Computed values

* La₂Ni₄PdSb₃ (P4̄m2): r²SCAN unscreened plasma energy of free electrons 3.05 eV, least unscreened plasma energy over polarisations 1.80 eV, lowest plasmon 13.72 eV, sunlight absorbed by an opaque piece 48 %, daylight through a 10 nm film 32 %, width of hyperbolic range 0.00 eV
* HfGe (P63/mmc): r²SCAN unscreened plasma energy of free electrons 2.81 eV, least unscreened plasma energy over polarisations 2.56 eV, lowest plasmon 17.12 eV, sunlight absorbed by an opaque piece 49 %, daylight through a 10 nm film 27 %, width of hyperbolic range 0.00 eV
* ordered ZnGa₀.₅Al₁.₅ (P6₃/mmc): r²SCAN unscreened plasma energy of free electrons 8.54 eV, least unscreened plasma energy over polarisations 8.48 eV, lowest plasmon 14.79 eV, plasmonic quality −ε1/ε2 at 633 nm 2.1, sunlight absorbed by an opaque piece 11 %, daylight through a 10 nm film 7 %
* ordered Ta₀.₅Nb₀.₅Ir₃ (P4/mmm): r²SCAN unscreened plasma energy of free electrons 5.41 eV, lowest plasmon 13.98 eV, sunlight absorbed by an opaque piece 41 %, daylight through a 10 nm film 9 %, width of hyperbolic range 0.00 eV, mean interband ε2 from 800 to 2500 nm 26
* Cu₂Se (C2/m): r2SCAN+rVV10 unscreened plasma energy of free electrons 2.27 eV, least unscreened plasma energy over polarisations 1.53 eV, lowest plasmon 16.76 eV, sunlight absorbed by an opaque piece 61 %, daylight through a 10 nm film 36 %, width of hyperbolic range 0.10 eV
* ScAu2Zn4 (P42/mnm): r²SCAN unscreened plasma energy of free electrons 4.63 eV, least unscreened plasma energy over polarisations 4.30 eV, lowest plasmon 12.12 eV, plasmonic quality −ε1/ε2 at 633 nm 0.29, sunlight absorbed by an opaque piece 34 %, daylight through a 10 nm film 22 %
* Bf-TiB: r²SCAN unscreened plasma energy of free electrons 4.71 eV, least unscreened plasma energy over polarisations 3.38 eV, lowest plasmon 21.02 eV, sunlight absorbed by an opaque piece 49 %, daylight through a 10 nm film 31 %, width of hyperbolic range 0.15 eV
* La₃SbTe₂ (Immm): r2SCAN+rVV10 unscreened plasma energy of free electrons 4.29 eV, least unscreened plasma energy over polarisations 4.19 eV, lowest plasmon 10.60 eV, sunlight absorbed by an opaque piece 60 %, daylight through a 10 nm film 60 %, width of hyperbolic range 0.00 eV
* La8Bi4AsTe3 (R-3m): r2SCAN+rVV10 unscreened plasma energy of free electrons 3.37 eV, lowest plasmon 1.02 eV, width of clear window above plasmon 0.22 eV, sunlight absorbed by an opaque piece 64 %, daylight through a 10 nm film 43 %, width of hyperbolic range 0.00 eV
* FePt₂Cu (R3̄m): r²SCAN unscreened plasma energy of free electrons 6.99 eV, least unscreened plasma energy over polarisations 5.21 eV, plasmonic quality −ε1/ε2 at 633 nm 0.58, sunlight absorbed by an opaque piece 29 %, daylight through a 10 nm film 23 %, width of hyperbolic range 0.00 eV
* HfCu₄Ag (F4̄3m): r²SCAN unscreened plasma energy of free electrons 4.41 eV, lowest plasmon 10.19 eV, plasmonic quality −ε1/ε2 at 633 nm 0.50, sunlight absorbed by an opaque piece 39 %, daylight through a 10 nm film 24 %, mean interband ε2 from 800 to 2500 nm 38
* RhPtZn (Cm): r²SCAN unscreened plasma energy of free electrons 5.80 eV, least unscreened plasma energy over polarisations 4.68 eV, lowest plasmon 21.27 eV, plasmonic quality −ε1/ε2 at 633 nm 0.62, sunlight absorbed by an opaque piece 28 %, daylight through a 10 nm film 21 %
* LaZrTaN₃ (P2₁/m): r²SCAN unscreened plasma energy of free electrons 2.84 eV, least unscreened plasma energy over polarisations 2.25 eV, lowest plasmon 13.87 eV, sunlight absorbed by an opaque piece 58 %, daylight through a 10 nm film 44 %, width of hyperbolic range 0.00 eV
* PtZn2 (Pnma): r²SCAN unscreened plasma energy of free electrons 6.15 eV, least unscreened plasma energy over polarisations 4.44 eV, lowest plasmon 14.90 eV, plasmonic quality −ε1/ε2 at 633 nm 0.94, sunlight absorbed by an opaque piece 31 %, daylight through a 10 nm film 31 %
* TaNb₄In (C2/m): r²SCAN unscreened plasma energy of free electrons 3.99 eV, least unscreened plasma energy over polarisations 3.12 eV, lowest plasmon 19.72 eV, plasmonic quality −ε1/ε2 at 633 nm 0.06, sunlight absorbed by an opaque piece 37 %, daylight through a 10 nm film 20 %
* CeIr2B2C (I4/mmm): r²SCAN unscreened plasma energy of free electrons 2.23 eV, lowest plasmon 17.86 eV, sunlight absorbed by an opaque piece 44 %, daylight through a 10 nm film 23 %, mean interband ε2 from 800 to 2500 nm 40